DFT results

Task: estimate the RPBE//rev-vdW-DF2 result for the loss of one H atom from adsorbed C2H5 to the Ru(10-15) surface, leaving CH3CH* and H* (remark: not checked against measurements).
Answer: reaction energy with each species adsorbed separately -0.23 eV

Q: What does optB88-vdW//rev-vdW-DF2 give for the reaction Mo(OH)Cl3* → MoOCl3* + H* on Mo(110) (remark: this method puts whole depositions too far uphill)?
A: The reaction energy with each species adsorbed separately is -0.78 eV.

Task: estimate the rev-vdW-DF2//r2SCAN+rVV10 result for the reaction O-H* + HfCpCl3 → O-HfCl3* + CpH (HfCpCl3 = trichloro(cyclopentadienyl)hafnium) at a full inhibitor layer of bis(dimethylamino)dimethylsilane (bound by SiMe2(NMe2)2 + H* → SiC4H12N* + C2H7N; 2.1 per nm²) on a-SiO2 (4.1 OH/nm²) (lateral cell area: 1.45 nm²) (remark: not checked against measurements; one patch of a glass that a learned potential made; the slab has a lower form).
Answer: ΔE_r for forming the adsorbed products from the non-interacting reactants 0.39 eV